crystal	symmetry	system	method	remark	result	experimental value
BaCu<sub>2</sub>GeS<sub>4</sub>	P3<sub>1</sub>21	(0001) facet	r²SCAN	-	surface energy 0.57 J/m²	-
ZnGaSnSb<sub>3</sub>	Imm2	-	r2SCAN+rVV10	-	net moment 0.00 μB per atom	-
Ca<sub>2</sub>(O<sub>2</sub>)Cl<sub>2</sub>	C2/m	-	r²SCAN	-	shear modulus 12 GPa; Young's modulus 29 GPa	-
Ba<sub>2</sub>MnTiO<sub>5</sub>	Ima2	-	r2SCAN+U	without LO-TO splitting	top optical phonon 738 cm⁻¹	-
Nb<sub>4</sub>As<sub>3</sub>	Cmcm	-	r2SCAN+rVV10	-	calculated band gap 0.00 eV	-
GdScS3	Pnma	-	r²SCAN	the magnetic order is undecided	net moment 0.00 μB per atom	-
CuAu-ordered InGaSb<sub>2</sub>	P-4m2	-	HSEsol	-	electronic permittivity 14.33; lowest optical vibration at Γ 49 cm⁻¹; highest vibration at Γ, with the longitudinal shift 222 cm⁻¹	Ga0.5In0.5Sb (alloy, F-43m): electronic permittivity 14.9 (polycrystal, 300 K, infrared reflectivity)
Mn2FeAl3	P4/mmm	no spin	r²SCAN	-	density 5.75 g/cm³; cohesive energy 3.56 eV/atom; states at Fermi level 1.733 per eV per atom	-
Cs3Tl(SO4)2	Pmn21	-	r²SCAN	-	energy of formation -1.87 eV per atom	-
LiHgVO4	P-421m	-	r2SCAN+rVV10	-	density 5.66 g/cm³; energy above competing phases 15 meV/atom; cohesive energy 4.62 eV/atom	-
MgZn<sub>2</sub>BeO<sub>4</sub>	I-42m	-	r²SCAN	-	volume 10.4 Å³ per atom	-
Ca<sub>16</sub>Zr<sub>9</sub>Ta<sub>7</sub>O<sub>41</sub>N<sub>7</sub>	P1	-	r²SCAN	-	density 5.70 g/cm³; energy above competing phases 47 meV/atom; cohesive energy 6.77 eV/atom	-